First-principles data

Crystal; Symmetry; Functional; Result
Ga2La3; C2/c; r²SCAN; "mean Bader basin volume V_Bader of La 27.1 Å3; mean Bader basin volume V_Bader of Ga 30.0 Å3"
NiTaSe3; Ama2; r²SCAN+rVV10; "Ta NQCC (absolute value) 703 MHz; highest zero-field quadrupole resonance frequency of the Ta nuclei 143 MHz"
PtRhMg; Imma; r²SCAN; "average net Bader charge per Mg atom 1.65 e; average net Bader charge per Rh atom -0.64 e; average net Bader charge per Pt atom -1.02 e"
La2Au4GaGe3; P-4m2; r²SCAN; "La 5d PDOS at EF (states/eV/La atom) 0.58; La 4f PDOS at EF (states/eV/La atom) 0.11; Au 5d PDOS at EF (states/eV/Au atom) 0.11; Ga 4s PDOS at EF (states/eV/Ga atom) 0.098; Ga 4p PDOS at EF (states/eV/Ga atom) 0.30; Ge 4s PDOS at EF (states/eV/Ge atom) 0.043"